Calculated properties

Crystal; Symmetry; System; expt.; Functional; Remark; Result
Ga₅Al₃P₅As₃; Pm; selenium atom occupying a phosphorus lattice site (Se_P) (site 5 of 5), 1 in 10; -; MACE-MPA-0 (machine-learned potential); -; substitution energy 0.04 eV
CaRhBi₂; P4/nmm; -; -; LDA; -; DOS within ~0.2 eV of E_F 0.714 states/eV per atom
Be₆NiZn; R3̄m; (112̄0) facet, 3.7 Å film; -; r2SCAN+rVV10; -; vacuum work function 5.00 eV
CoPtCuAl5; P4mm; (110) surface, 8.0 Å film; -; PBEsol; -; "DOS within ~0.2 eV of E_F 0.451 states/eV per atom; max. atomic spin moment m_s 0.000 μB"
Ge₂O₃; -; neutral germanium monovacancy (V_Ge) (3-fold site) in a sheet, 30-atom cell; -; PBEsol; doubtful; IP 6.15 eV
Ge₂Si₃C₂; Cm; neutral carbon-on-germanium antisite defect (C_Ge) (site 1 of 4), 42-atom cell; -; AM05; -; DOS within ~0.4 eV of E_F 0.130 states/eV per atom
B3AlNAsP2; Pm; -; -; r2SCAN; -; "transverse sound velocity v_t of the polycrystalline aggregate 5.971 km/s; elastic Debye temperature θ_D 850.2 K"
pyrite-type PdS2; Pa-3; -; PdS2 (phase not stated): density = 4.92 g/cm³ (phase prepared at 63 kbar, 1450 C, pycnometry); r2SCAN; -; "calculated density 5.445 g/cm3; nearest-neighbor distance averaged over all atoms 2.186 Å; a 5.925 Å; average distance from S to its 4 nearest neighbors 2.394 Å"
Sc₂Ir₅P₂; P4/mmm; platinum atom occupying an iridium lattice site (Pt_Ir) (14-fold site), 1 in 20; -; SevenNet-0 (machine-learned potential); -; substitution energy -0.79 eV
In₄NP₃; Amm2; neutral phosphorus monovacancy (V_P) (site 2 of 2), 32-atom cell; -; r2SCAN; -; "average outward displacement of the defect's nearest neighbors -0.221 Å; largest displacement of a host atom 0.439 Å"
Sc₂HfP₂; P4/mbm; tellurium atom occupying a phosphorus lattice site (Te_P), 1 in 16; -; HSE06; -; DOS within ~0.4 eV of E_F 0.542 states/eV per atom
Hf4Bi2AsP; P-3m1; neutral Hf vacancy (next to 3 P), 32-atom cell, from the pure elements; -; LAK; doubtful: it includes the strain energy of another functional's geometry; defect formation energy 1.82 eV